{"formula": "ZrO2 (polar orthorhombic, No. 29) doped with Gd and Nb on 12.5% and 12.5% of the cation sites respectively", "case": "zero stress, single Zr24Gd4Nb4O64 SQS, single domain, axis 1 ∥ long axis, axis 3 ∥ P (fluorite reference)", "xc": "DFT (LDA)", "remark": "not checked against measurements", "piezoelectric strain coefficient d33,f of a laterally clamped film, along c [pm/V]": -6.68}
{"formula": "originally adsorbate-free Si(100) with buckled dimer rows in p(2×2) order, with 1.7 HBr nm⁻² added by adsorption", "case": "removal of one surface atom as SiBr(g), in-plane supercell area: 1.18 nm2", "xc": "RPBE//r2SCAN+rVV10", "remark": "not checked against measurements; an upper bound", "energy cost of removal at the easiest site found, with any ligands abstracted from the surface [eV]": 5.24}
{"formula": "the gas-phase dissociative ionization e⁻ + HfCl3(Me-amd) → HfCl3⁺ + Me-amd + 2 e⁻", "case": "Me-amd: N,N'-dimethylacetamidinato", "xc": "ωB97M-V//ωB97X-D3(BJ)", "remark": "not checked against measurements", "reaction threshold energy from thermochemistry at 0 K [eV]": 12.98}
{"formula": "otherwise hydrogen-terminated Si(110) surface", "case": "reaction SiH2Cl2(g) → SiH2Cl* + Cl* (dissociative adsorption; SiH2Cl goes to the Ge atom and Cl to the Si atom) at two bonded surface atoms (bare Si and bare Ge), 1.25 nm² simulation cell", "xc": "transition-state theory on HSE06-D3(BJ)//r2SCAN+rVV10", "remark": "r2SCAN+rVV10 missed its lab check on barriers", "base-10 logarithm of the per-site rate (s⁻¹, per free site) of barrier crossing from the gas at 1 Torr and 400 °C": 2.7, "base-10 logarithm of the per-site rate (s⁻¹, per free site) of barrier crossing from the gas at 1 Torr and 600 °C": 2.4, "base-10 logarithm of the per-site rate (s⁻¹, per free site) of barrier crossing from the gas at 1 Torr and 800 °C": 2.2, "base-10 logarithm of the per-site rate (s⁻¹, per free site) of barrier crossing from the gas at 1 Torr and 1000 °C": 2.1, "common logarithm of the rate constant in s⁻¹ for the adsorbed reactant to cross the barrier at 400 °C": 10.3, "common logarithm of the rate constant in s⁻¹ for the adsorbed reactant to cross the barrier at 600 °C": 10.6}
{"formula": "MoCl* → Mo* + Cl* on Si-terminated tetragonal MoSi2(112) with 12.1 preadsorbed O atoms per nm²", "case": "periodic surface cell of 1.24 square nanometres", "xc": "rev-vdW-DF2", "remark": "this method missed its lab check on clean surfaces' barriers; the layer has a lower arrangement that the search missed; the saddle has no imaginary mode on a rigid slab; the surface itself rearranges; the layer rearranges into a higher form than its reference, and a lower one may exist; may include a further rebuilding of the surface", "transition-state energy relative to that on the clean surface, both referenced to the gas phase [eV]": 1.24}
{"formula": "hydroxylated monoclinic ZrO2(001), with 7.5 bridging OH per nm²", "case": "reaction O-H* + Hf(NEtMe)4 → O-Hf(NEtMe)3* + HNEtMe (first ligand exchange), computational cell spanning 1.07 nm^2", "xc": "r2SCAN+rVV10", "remark": "crowded by its periodic images", "outward dipole moment of the cell at the transition state relative to the unreacted surface [e Å]": 0.40}
{"formula": "metal-insulator-metal stack (amorphous HfO2, TiN(001) electrodes)", "case": "O atom (bonded to 2 Hf at 1.98 to 2.04 Å and 1 Ti at 2.22 Å; 2.2 Å into the amorphous HfO2 from the electrode's outer plane) in a stack", "xc": "DFT-r2SCAN", "remark": "one small model of the interface; the stack has a lower, rebuilt form", "ground-state net Bader charge on the oxygen atom [e]": -1.33, "increase in electron population on the core-hole atom from states within about 1 eV of the Fermi energy": 0.00}
{"formula": "hydrogenated amorphous SiC with 42 atomic percent hydrogen (simulated as Si40C44H60)", "case": "reaction Si-C + NH3 → Si-NH2 + H-C of one molecule with one Si-C bond, single typical site, bond length 1.9 Å, first shell of target Si: 4 C, of leaving C: 2 H and 2 Si, angles to the bond at C: 106°, 108°, 109°", "xc": "r2SCAN+rVV10", "remark": "not checked against measurements; the glass is a bond-switching model", "ΔE(free molecule + empty glass → pre-reaction complex) [eV]": -0.04}
{"formula": "monoclinic HfO2", "sg": "P21/c", "case": "interstitial B, charge +1, atom: Hf with 7 O at 2.04 to 2.19 Å and 1 B at 2.57 Å, 2.6 Å from the defect", "xc": "PBEsol ΔSCF on r2SCAN geometries", "remark": "such values missed their lab check, which had only other elements; the frozen core may make Hf's shifts 10 to 20% too large", "Hf 4f core-level shift relative to the perfect crystal [eV]": 0.36}
{"formula": "near-interface N vacancy in Si2N2O/Si(001)", "case": "layer: amorphous Si2N2O, distance from interface 2: 4.6 Å, bonded atoms: 3 Si", "xc": "HISS", "remark": "one site in one model; the same calculation in HSE06 missed its lab check", "spacing of the (q/q−1) and (q+1/q) charge transition levels, U_eff = ε(q/q−1) − ε(q+1/q), at q = 0 [eV]": -0.93}
{"formula": "HfCo2Si2", "sg": "I4/mmm", "xc": "PBEsol + Boltzmann transport", "remark": "the same calculation in r2SCAN missed its lab check", "electron-phonon resistivity at 373 K along [100] [μΩ-cm]": 24.4, "electron-phonon resistivity at 373 K along [001] [μΩ-cm]": 9.94, "orientationally averaged phonon-limited resistivity at 373 K [μΩ-cm]": 16.4}
{"formula": "initially bare amorphous Al2O3, after adsorbing 14.4 HCl per nm²", "case": "1.11 nm² cell", "xc": "RPBE//r2SCAN+rVV10", "remark": "a rebuilt layer, which a real surface needn't reach; one patch of a glass that a learned potential made", "vacuum-level shift ΔE_vac from the unmodified surface, with the slab-interior potential as reference [eV]": 0.47}
{"formula": "oxo-transfer reaction MoCl4 + N2O → MoOCl4 + N2 in the gas phase", "xc": "r2SCAN-D4//ωB97X-D3(BJ)", "remark": "the same calculation in ωB97M-V missed its lab check on activation energies; spin-contaminated", "ΔH‡(298 K) relative to separated reactants on the singlet surface [kJ mol⁻¹]": 93.3}
{"formula": "substitutional F at a site 4.5 Å below the Pd(111) surface", "xc": "rev-vdW-DF2", "height of F relative to the top atomic plane of the clean surface [angstrom]": -4.70, "displacement Δr of F from its nominal lattice site [angstrom]": 0.20, "F–Pd NN distance [angstrom]": 2.60, "net charge on fluorine (Bader partitioning) [e]": -0.65, "greatest distance moved by a host atom [angstrom]": 0.06}
{"formula": "fivefold-coordinated site on the α-AlF3 (01-12) surface", "case": "ligand transfer F* + SnCl4 → Cl* + SnFCl3, which hands Cl to a top Al atom (originally bonded to 5 F), in-plane supercell area: 1.92 nm2", "xc": "rev-vdW-DF2//r2SCAN+rVV10", "remark": "not checked against measurements", "energy of adsorption before the reaction step (negative if bound) [eV]": -1.10}
{"formula": "amorphous SiO2 (1.4 free OH nm⁻²)", "case": "one impact of a neutral 35 eV Ar atom, incident along the normal, aimed at a point 0.1 Å from the highest Si atom, on a line that passes 1.28 Å from O at the top and 1.96 Å from H 0.1 Å above the top, slab at 0 K", "xc": "RPBE on r2SCAN geometries", "remark": "not checked against measurements; a longer run might end differently; one trajectory, not a mean; a learned potential made the glass", "E_final − E_initial (relaxed slab + outgoing species at rest vs. untouched slab + free projectile) [eV]": 3.52}
{"formula": "wurtzite InN", "sg": "P63mc", "case": "arsenic replacing indium (As_In), chemical potentials referenced to the elemental phases", "xc": "DFT-HSE06", "remark": "an unsure finite-size correction; not checked against measurements", "ΔH_f (E_F = E_VBM + E_g/2) [eV]": -1.07, "stable charge state q at midgap E_F [e]": 2, "defect formation energy at the valence band maximum (q = +2) [eV]": -1.75}
{"formula": "gas-phase dissociative electron attachment e⁻ + ZnMe(OSiMe3) → ZnMe + OSiMe3⁻", "xc": "PBE0-D3(BJ)//ωB97X-D3(BJ)", "remark": "not checked against measurements", "reaction threshold energy from thermochemistry at 0 K [eV]": 1.68}
{"formula": "Σ5 (210)[001] symmetric tilt grain boundary in bcc W", "xc": "RPBE", "remark": "the same calculation in r2SCAN missed its lab check", "interfacial energy of the grain boundary [J/m2]": 2.534}
{"formula": "gaseous Se(SiMe3)F", "case": "name: fluoro(trimethylsilyl)selenium", "xc": "r2SCAN-D4//ωB97X-D3(BJ)", "remark": "not checked against measurements", "IE_v [eV]": 8.59, "adiabatic ionisation potential (AIP) [eV]": 8.36, "EA_v [eV]": 0.29, "electron affinity (adiabatic, anion rearranged) [eV]": 2.09, "vertical detachment energy of the rearranged negative ion [eV]": 3.55}
{"formula": "amorphous InGaZnO4 (cooled at 3 K/ps)", "case": "O atom (bonded to 2 In and 2 Ga at 1.88 to 2.42 Å), defect-free, quenched sample 4", "xc": "r2SCAN with semicore states", "remark": "such values missed their lab check; a learned potential made the glass; the sign means little, as η is near 1", "¹⁷O quadrupole coupling C_Q (eQV_zz/h) [MHz]": -3.79}
{"formula": "stepped Ir(211) slab with one Mo-for-Ir substitution in its topmost atomic plane", "xc": "rev-vdW-DF2", "remark": "this method missed its lab check on pure metals", "Mo_Ir defect formation energy with chemical potentials from solid Mo and solid Ir [eV]": -0.57, "impurity segregation energy, E(this site) − E(same site type 4.6 Å deep) [eV]": 0.54}
{"formula": "F at the coincidence interface of Rh(111) with N-terminated wurtzite AlN(000-1)", "case": "substituting on the most compressed Rh site, one solute atom per 0.75 nm², matched at 4:3 surface cells, rotated by 30°, AlN strained by -0.1% and -0.1%", "xc": "DFT-r2SCAN", "remark": "not checked against measurements; an idealized interface, with no sites tried inside the AlN", "solute segregation energy, referenced to a substitutional site in bulk Rh (negative values favour segregation) [eV]": -1.73}
{"formula": "Al(N(CH3)2)(CH3O) adsorbed on Al-terminated Al3Ta(110)", "xc": "rev-vdW-DF2", "d(Al–O) in the adsorbate [angstrom]": 1.83, "d(C–O) in the adsorbate [angstrom]": 1.44}